DFT results

r²SCAN+rVV10 gives a free-standing (101) slab of tetragonal (P42/nmc) Hf0.5Zr0.5O2 with 3 cation layers (top and bottom each with 4 replacement(s) of one O by 2 F per 45 Å² cell, alternating atomic layers of Hf and Zr, (hkl) in the 3.6 × 3.6 × 5.2 Å setting) (remark: not checked against measurements; it may have no barrier to the lower form; only metastable) a mean bond distance from O to its 4 nearest-neighbor cations at the surface where the vacuum level is lower of 2.22 Å and an average Bader charge of 4-fold cation-coordinated oxygen at the lower-vacuum-level surface of -1.35 e.